Computed values

Calculations on Na2LiI2Br [Cmc21] with r2SCAN+rVV10 shifted to the HSE06 gap yield a long-wavelength limit of the optical refractive index n<sub>∞</sub> of 1.80, a high-frequency relative permittivity of 3.25, a refractive index n (λ = 589 nm) of 1.85, a Δn(λ → ∞) of 0.010, an optical birefringence at 589 nm of 0.011 and a ν<sub>d</sub> of 28. With r2SCAN+rVV10 shifted to the HSE06 gap, we obtain for C<sub>13</sub>H<sub>18</sub>N<sub>2</sub>O<sub>4</sub> [Cc, monoclinic] a long-wavelength limit of the optical refractive index n<sub>∞</sub> of 1.72, a high-frequency relative permittivity of 2.96, a refractive index n (λ = 589 nm) of 1.77, a Δn(λ → ∞) of 0.336, an optical birefringence at 589 nm of 0.380 and a ν<sub>d</sub> of 21. Calculations on C<sub>15</sub>H<sub>16</sub>N<sub>2</sub>O<sub>3</sub>S [P-1, triclinic] with r2SCAN+rVV10 shifted to the HSE06 gap yield a long-wavelength limit of the optical refractive index n<sub>∞</sub> of 1.76, a high-frequency relative permittivity of 3.11, a refractive index n (λ = 589 nm) of 1.82, a Δn(λ → ∞) of 0.193, an optical birefringence at 589 nm of 0.221 and a ν<sub>d</sub> of 20. Calculations on Rb<sub>4</sub>N<sub>2</sub>Cl<sub>3</sub> [C2/c, monoclinic] with r2SCAN+rVV10 shifted to the HSE06 gap yield a long-wavelength limit of the optical refractive index n<sub>∞</sub> of 1.57, a high-frequency relative permittivity of 2.46, a refractive index n (λ = 589 nm) of 1.59, a Δn(λ → ∞) of 0.048, an optical birefringence at 589 nm of 0.073 and a direct-transition absorption onset at α = 1 × 10⁴ cm⁻¹ of 1.90 eV. With r2SCAN shifted to the HSE06 gap, we obtain for SrRh<sub>2</sub>O<sub>4</sub> [Pnma, orthorhombic] a long-wavelength limit of the optical refractive index n<sub>∞</sub> of 2.56, a high-frequency relative permittivity of 6.58, a refractive index n (λ = 589 nm) of 2.74, a Δn(λ → ∞) of 0.077, an optical birefringence at 589 nm of 0.068 and a direct-transition absorption onset at α = 1 × 10⁴ cm⁻¹ of 2.88 eV. With r2SCAN shifted to the HSE06 gap, we obtain for TlBe<sub>2</sub>PuF<sub>8</sub> [R-3, rhombohedral] a long-wavelength limit of the optical refractive index n<sub>∞</sub> of 1.50, a high-frequency relative permittivity of 2.26, a refractive index n (λ = 589 nm) of 1.51, a Δn(λ → ∞) of 0.005, an optical birefringence at 589 nm of 0.005 and a ν<sub>d</sub> of 73. With r2SCAN+rVV10 shifted to the HSE06 gap, we obtain for SrSbS3 [C2/m] a long-wavelength limit of the optical refractive index n<sub>∞</sub> of 3.49, a high-frequency relative permittivity of 12.2, a refractive index n (λ = 589 nm) of 2.94, a Δn(λ → ∞) of 1.760, an optical birefringence at 589 nm of 0.677 and a direct-transition absorption onset at α = 1 × 10⁴ cm⁻¹ of 1.03 eV. With r2SCAN+rVV10 shifted to the HSE06 gap, we obtain for MnZrS<sub>4</sub> [P2/m, monoclinic] a long-wavelength limit of the optical refractive index n<sub>∞</sub> of 3.43, a high-frequency relative permittivity of 11.8, a refractive index n (λ = 589 nm) of 3.85, a Δn(λ → ∞) of 0.704, an optical birefringence at 589 nm of 0.867 and a direct-transition absorption onset at α = 1 × 10⁴ cm⁻¹ of 1.20 eV. Calculations on UCu2Na2Se4 [C2/m, #12] with r2SCAN shifted to the HSE06 gap yield a long-wavelength limit of the optical refractive index n<sub>∞</sub> of 2.57, a high-frequency relative permittivity of 6.61, a refractive index n (λ = 589 nm) of 3.02, a Δn(λ → ∞) of 0.271, an optical birefringence at 589 nm of 0.818 and a direct-transition absorption onset at α = 1 × 10⁴ cm⁻¹ of 2.18 eV. Calculations on Li<sub>2</sub>Nb<sub>4</sub>O<sub>11</sub> [C2/m, monoclinic] with r2SCAN+rVV10 shifted to the HSE06 gap yield a long-wavelength limit of the optical refractive index n<sub>∞</sub> of 2.00, a high-frequency relative permittivity of 4.00, a refractive index n (λ = 589 nm) of 2.05, a Δn(λ → ∞) of 0.141, an optical birefringence at 589 nm of 0.156 and a ν<sub>d</sub> of 28. Calculations on SrYF<sub>5</sub> [C2/c, monoclinic] with r2SCAN shifted to the HSE06 gap yield a long-wavelength limit of the optical refractive index n<sub>∞</sub> of 1.52, a high-frequency relative permittivity of 2.31, a refractive index n (λ = 589 nm) of 1.53, a Δn(λ → ∞) of 0.020, an optical birefringence at 589 nm of 0.021 and a ν<sub>d</sub> of 100. Calculations on C19H14N4OS [P-1] with r2SCAN+rVV10 shifted to the HSE06 gap yield a long-wavelength limit of the optical refractive index n<sub>∞</sub> of 1.92, a high-frequency relative permittivity of 3.69, a refractive index n (λ = 589 nm) of 2.04, a Δn(λ → ∞) of 0.522, an optical birefringence at 589 nm of 0.654 and a ν<sub>d</sub> of 8.0. Calculations on KSrScCl<sub>6</sub> [P-31c, trigonal] with r2SCAN+rVV10 shifted to the HSE06 gap yield a long-wavelength limit of the optical refractive index n<sub>∞</sub> of 1.65, a high-frequency relative permittivity of 2.73, a refractive index n (λ = 589 nm) of 1.68, a Δn(λ → ∞) of 0.018, an optical birefringence at 589 nm of 0.019 and a ν<sub>d</sub> of 38. With r2SCAN shifted to the HSE06 gap, we obtain for TlPa(BO<sub>3</sub>)<sub>2</sub> [C2/c, monoclinic] a long-wavelength limit of the optical refractive index n<sub>∞</sub> of 1.86, a high-frequency relative permittivity of 3.47, a refractive index n (λ = 589 nm) of 1.90, a Δn(λ → ∞) of 0.088, an optical birefringence at 589 nm of 0.094 and a ν<sub>d</sub> of 34. With r2SCAN+rVV10 shifted to the HSE06 gap, we obtain for C<sub>16</sub>H<sub>16</sub>O<sub>5</sub>S [P-1, triclinic] a long-wavelength limit of the optical refractive index n<sub>∞</sub> of 1.75, a high-frequency relative permittivity of 3.07, a refractive index n (λ = 589 nm) of 1.80, a Δn(λ → ∞) of 0.203, an optical birefringence at 589 nm of 0.228 and a ν<sub>d</sub> of 20. With r2SCAN+rVV10 shifted to the HSE06 gap, we obtain for MgIn<sub>2</sub>Po<sub>4</sub> [I-42m, tetragonal] a long-wavelength limit of the optical refractive index n<sub>∞</sub> of 3.32, a high-frequency relative permittivity of 11.0, a refractive index n (λ = 589 nm) of 4.05, a Δn(λ → ∞) of 0.065, an optical birefringence at 589 nm of 0.371 and a direct-transition absorption onset at α = 1 × 10⁴ cm⁻¹ of 0.57 eV. Calculations on K6HgF8 [R-3] with r2SCAN shifted to the HSE06 gap yield a long-wavelength limit of the optical refractive index n<sub>∞</sub> of 1.46, a high-frequency relative permittivity of 2.13, a refractive index n (λ = 589 nm) of 1.47, a Δn(λ → ∞) of 0.003, an optical birefringence at 589 nm of 0.003 and a ν<sub>d</sub> of 65. Calculations on La(CN2)Cl [P21/m] with r2SCAN shifted to the HSE06 gap yield a long-wavelength limit of the optical refractive index n<sub>∞</sub> of 2.06, a high-frequency relative permittivity of 4.24, a refractive index n (λ = 589 nm) of 2.11, a Δn(λ → ∞) of 0.427, an optical birefringence at 589 nm of 0.472 and a ν<sub>d</sub> of 29. Calculations on NaAg2ICl8 [P2/m] with r2SCAN+rVV10 shifted to the HSE06 gap yield a long-wavelength limit of the optical refractive index n<sub>∞</sub> of 2.28, a high-frequency relative permittivity of 5.21, a refractive index n (λ = 589 nm) of 1.60, a Δn(λ → ∞) of 0.963, an optical birefringence at 589 nm of 0.451 and a direct-transition absorption onset at α = 1 × 10⁴ cm⁻¹ of 1.63 eV. Calculations on K<sub>2</sub>BiPaO<sub>6</sub> [Fm-3m, cubic] with r2SCAN shifted to the HSE06 gap yield a long-wavelength limit of the optical refractive index n<sub>∞</sub> of 2.06, a high-frequency relative permittivity of 4.26, a refractive index n (λ = 589 nm) of 2.15, a ν<sub>d</sub> of 15, a direct-transition absorption onset at α = 1 × 10⁴ cm⁻¹ of 3.52 eV and a calculated absorption edge offset above E<sub>g</sub> of 0.40 eV. With r2SCAN shifted to the HSE06 gap, we obtain for Sr<sub>3</sub>Ga<sub>3</sub>TaSi<sub>2</sub>O<sub>14</sub> [P321, trigonal] a long-wavelength limit of the optical refractive index n<sub>∞</sub> of 1.76, a high-frequency relative permittivity of 3.11, a refractive index n (λ = 589 nm) of 1.79, a Δn(λ → ∞) of 0.038, an optical birefringence at 589 nm of 0.042 and a ν<sub>d</sub> of 50. Calculations on MnTaNbO<sub>6</sub> [P2<sub>1</sub>2<sub>1</sub>2, orthorhombic] with r2SCAN+U shifted to the HSE06 gap yield a long-wavelength limit of the optical refractive index n<sub>∞</sub> of 2.19, a high-frequency relative permittivity of 4.81, a refractive index n (λ = 589 nm) of 2.27, a Δn(λ → ∞) of 0.069, an optical birefringence at 589 nm of 0.082 and a ν<sub>d</sub> of 21. With r2SCAN shifted to the HSE06 gap, we obtain for NaGaOSe [Pmc2<sub>1</sub>, orthorhombic] a long-wavelength limit of the optical refractive index n<sub>∞</sub> of 1.99, a high-frequency relative permittivity of 3.96, a refractive index n (λ = 589 nm) of 2.07, a Δn(λ → ∞) of 0.260, an optical birefringence at 589 nm of 0.319 and a ν<sub>d</sub> of 17. Calculations on SnI2 [C2/m] with r2SCAN+rVV10 shifted to the HSE06 gap yield a long-wavelength limit of the optical refractive index n<sub>∞</sub> of 2.74, a high-frequency relative permittivity of 7.52, a refractive index n (λ = 589 nm) of 3.12, a Δn(λ → ∞) of 0.113, an optical birefringence at 589 nm of 0.199 and a direct-transition absorption onset at α = 1 × 10⁴ cm⁻¹ of 2.41 eV.